harmonic transition-state theory on RPBE//rev-vdW-DF2 gives the reaction Ru(acac)2(CO)2* → Ru(CH3C(O)CHC(CH2)O)(acac)(CO)2* + H* on Ru(0001) precovered with 4.4 C2H5 per nm² (1.59 nm² cell, acac: acetylacetonate) (remark: the layer rearranges into a higher form than its reference, and a lower one may exist; the search may have missed a lower arrangement of the layer; any barrier to entering the layer is left out; may be too fast, as any rise to the separated fragments isn't counted) a log10 γ (reaction probability per gas-phase collision with the surface, no blocking by the layer, 300 °C) of -38.2.